{"compound": "MgCu₂GeSe₃Te", "space_group": "Cm", "method": "r²SCAN", "density [g/cc]": 5.094, "mean nearest-neighbour distance [Å]": 2.453, "lattice parameter a [Å]": 8.263, "lattice constant b [Å]": 8.238, "cell parameter along the c axis [Å]": 6.949, "angle between the a and c axes of the conventional cell [degrees]": 125.8}